{"formula": "triclinic Si3CO8", "sg": "P1", "xc": "PBEsol", "formation energy from the elements [eV/atom]": -2.35}
{"formula": "tetragonal MgSnO2", "sg": "P4mm", "xc": "SevenNet-0+D3(BJ) (machine-learned potential)", "formation energy from the elements [eV/atom]": -1.81}
{"formula": "orthorhombic Be2SbTaAs4", "sg": "Pmm2", "xc": "MACE-MPA-0 (machine-learned potential)", "formation energy from the elements [eV/atom]": 0.04}
{"formula": "monoclinic In2PAs", "sg": "Cm", "xc": "PW91", "formation energy from the elements [eV/atom]": -0.24}
{"formula": "Ta3SiC4", "sg": "P-43m", "xc": "r²SCAN", "formation energy from the elements [eV/atom]": 0.00}
{"formula": "HfZrTiSe6", "case": "sheet", "xc": "MACE-MPA-0 (machine-learned potential)", "formation energy from the elements [eV/atom]": -1.26}
{"formula": "monoclinic Ru2Rh", "sg": "C2/c", "xc": "TPSS", "remark": "doubtful: it includes the strain energy of another functional's geometry", "formation energy from the elements [eV/atom]": 0.02}
{"formula": "YAlN2", "sg": "R-3m", "xc": "LDA", "remark": "doubtful: it includes the strain energy of another functional's geometry", "formation energy from the elements [eV/atom]": -1.61}